Calculated properties

compound, space group, system, theory, remark, result
Zr2Nb3CrN6, P3m1, -, MACE-MPA-0 (machine-learned potential), -, shear modulus (Hill average) 101.3 GPa; Young's modulus (Hill average) 270.6 GPa; elastic constant C11 394.8 GPa; elastic constant C12 193.9 GPa; elastic constant C13 228.2 GPa; elastic constant C33 387.1 GPa
CaAgSn2, P4/nmm, -, vdW-DF-cx, -, volume 24.0 Å³ per atom
ordered Sn1.5Si2.5GeC3, P3m1, "biaxial ε_∥ = +1.6%, (0001) plane", r²SCAN+rVV10, doubtful: a label or description may not fit the structure that was computed, longest distance from Si to its first shell of neighbours 2.025 Å
CoIr2Ge4, C2/m, -, PBEsol, -, density of states within about 0.2 eV of the Fermi level 0.387 states/eV per atom; spin polarisation near the Fermi level -8.31 %; largest spin moment on one atom 0.415 μB
ZrNiGe, P4/nmm, -, PBEsol, -, energy of formation -0.83 eV per atom
HgAt2, I-42d, -, HSE06, -, elastic Debye temperature 60.82 K
C6H3Cl3, C2/c, "biaxial ε_∥ = -2.4%, (001) plane", G0W0+BSE, -, binding energy of the lowest direct exciton 1.838 eV; refractive index at 589 nm with excitons 1.768
Cd3SeTe2, C222, -, r2SCAN, -, energy of formation -0.52 eV per atom